formula & space group & system & method & result & measured \\
\hline
Ac2O3 & #164 & - & DFT-r2SCAN & density 9.09 g/cm^3; ΔE vs. competing phases -464 meV per atom; E_coh 6.71 eV per atom & density = 9.19 g/cm³ (hexagonal, 293 K) \\
BiIn3Se & #11 & - & r2SCAN+rVV10 & density 7.01 g/cm^3; ΔE vs. competing phases 61 meV per atom; E_coh 2.85 eV per atom; D(EF) 0.01 per eV per atom & - \\
AlCo2Si & #225 & - & DFT-r2SCAN & density 6.65 g/cm^3; ΔE vs. competing phases -3 meV per atom; E_coh 4.95 eV per atom; D(EF) 0.25 per eV per atom & - \\
Ag6InSr2 & #164 & - & DFT-PBEsol & density 7.75 g/cm^3; ΔE vs. competing phases 40 meV per atom; D(EF) 0.46 per eV per atom & - \\
Sr8Cr7O28(SeO4) & P1 & - & DFT-r2SCAN & density 3.99 g/cm^3; ΔE vs. competing phases 0 meV per atom; E_coh 5.22 eV per atom & - \\
C3Ta2Tb2 & #12 & - & DFT-r2SCAN & density 10.84 g/cm^3; ΔE vs. competing phases -12 meV per atom; D(EF) 0.45 per eV per atom & - \\
BFe3Ga & #12 & - & DFT-r2SCAN & density 7.47 g/cm^3; ΔE vs. competing phases 84 meV per atom; E_coh 4.71 eV per atom; D(EF) 0.37 per eV per atom & - \\
Pt4S3Se & #115 & - & r2SCAN+rVV10 & density 10.36 g/cm^3; ΔE vs. competing phases 22 meV per atom; E_coh 5.01 eV per atom & - \\
Mg16P16PdSr7 & #8 & ISPIN = 1 & r2SCANh & density 2.89 g/cm^3 & - \\
C15 Fe2Hf & #227 & - & DFT-r2SCAN & density 11.09 g/cm^3; ΔE vs. competing phases -111 meV per atom; E_coh 5.49 eV per atom; D(EF) 0.47 per eV per atom & - \\
Cu2KSe2 & #139 & - & r2SCAN+rVV10 & density 5.15 g/cm^3; ΔE vs. competing phases -28 meV per atom; E_coh 3.56 eV per atom; D(EF) 0.50 per eV per atom & - \\
Ba2F20VZr3 & #1 & - & DFT-r2SCAN & density 4.20 g/cm^3; ΔE vs. competing phases 36 meV per atom; E_coh 5.59 eV per atom & - \\